Simulation summary

crystal & space group & system & method & remark & result \\
\hline
I2 stacking fault on (0001) in a random wurtzite Zn0.667Mg0.333O alloy & - & before any segregation & HSE06 on r2SCAN geometries & the same calculation in r2SCAN missed its lab check & excess energy of the fault per unit area 126 mJ/m² \\
ZnTe (zinc telluride) & No. 216 & coherent twin boundary with (111) as the twin plane, rotational twin, ε$_{zz}$ = +3% (z normal to the twin plane), with the work term at that fixed stress included & PBEsol on r2SCAN geometries & not checked against measurements & planar fault energy 7.4 mJ/m² \\
Ag (metallic silver) & No. 225 & coherent twin boundary with (111) as the twin plane & r2SCAN & not checked against measurements & planar fault energy 9.2 mJ/m²; unrelaxed fault energy 9.4 mJ/m² \\
intrinsic stacking fault lying in the (111) plane of random substitutional fcc Ag$_{0.5}$Au$_{0.5}$ & - & before any segregation & PBEsol on r2SCAN geometries & the same calculation in r2SCAN missed its lab check & excess energy of the fault per unit area 29.2 mJ/m² \\
SiC (carborundum) & No. 216 & coherent twin boundary with (111) as the twin plane, rotational twin, n-type, carrier concentration 10×10^20 cm^-3 & HSE06 on r2SCAN geometries & not checked against measurements; the cell has little or no gap & planar fault energy 38.7 mJ/m² \\
Ni$_3$Si (trinickel silicide) & No. 221 & superlattice extrinsic stacking fault (SESF) on (111), 1/3[$\bar{1}$$\bar{1}$2] shear on each of two adjacent planes & r2SCAN & this method missed its lab check & planar fault energy 436 mJ/m² \\
InAs (indium monoarsenide) & No. 216 & coherent twin boundary with (111) as the twin plane, rotational twin, n-type, carrier concentration 2×10^20 cm^-3 & HSE06 on r2SCAN geometries & not checked against measurements; the cell has little or no gap & planar fault energy 14.2 mJ/m² \\
AlAs (aluminium arsenide) & No. 216 & APB on (110), after in-plane rigid-body translation from the ideal structure, free electron concentration 10×10²⁰ cm⁻³ & HSE06 on r2SCAN geometries & not checked against measurements; the cell has little or no gap & planar fault energy 904 mJ/m² \\
Ti (titanium) & No. 194 & coherent twin boundary with (10$\bar{1}$1) as the twin plane & PBEsol on r2SCAN geometries & not checked against measurements & planar fault energy 123 mJ/m² \\
InN (indium mononitride) & No. 186 & (0001) intrinsic stacking fault with ...ABABCACA... stacking & LDA on r2SCAN geometries & the same calculation in r2SCAN missed its lab check & planar fault energy 68.9 mJ/m² \\
Ru & Fm-3m & coherent twin boundary on (111), under 3% compressive strain along the plane's normal, counting the work against that constant stress & RPBE on r2SCAN geometries & not checked against measurements & planar fault energy -328 mJ/m² \\
BP (boron monophosphide) & No. 216 & coherent twin boundary with (111) as the twin plane, twinned by rotation, polarity preserved & PBEsol on r2SCAN geometries & not checked against measurements & planar fault energy -1.1 mJ/m² \\